First-principles data

- TaNbC2 (P-6m2): PBEsol DOS near EF (about ±0.4 eV) 0.742 states/eV per atom
- 3C-silicon carbide (F-43m): PBEsol crystal density 3.204 g cm⁻³, average distance from each atom to its closest neighbor 1.890 Å, unit cell dimension a 4.364 Å, minimum pair distance r_min around Si sites 1.890 Å; vs experiment: density 3.22 g/cm³ (β, X-ray density), a = 4.358 Å (β)